Calculated properties

1. WMo3S6Te2 (Imm2), +3% biaxial strain in the (010) plane: rev-vdW-DF2 energy relative to the unstrained structure 23.91 meV/atom, ⟨σ$_∥$⟩ (tension positive) 6.204 GPa
2. orthorhombic Hf$_2$MoSi$_4$Ti (No. 47), at a pressure of 6 GPa: DFT (PBE) cell parameter a 3.666 angstrom, lattice parameter b 4.487 angstrom, unit cell dimension c 7.485 angstrom, calculated density 8.270 g/cm^3, average nearest-neighbor distance 2.584 angstrom, minimum first-shell distance around Si 2.537 angstrom
3. monoclinic GaN$_2$Sc (No. 12): DFT (PBE) average volume per atom 10.7 Å³/atom
4. TaNbS2Se2, sheet, +2% uniaxial strain along a shortest lattice vector: DFT (PBEsol) WF 5.02 eV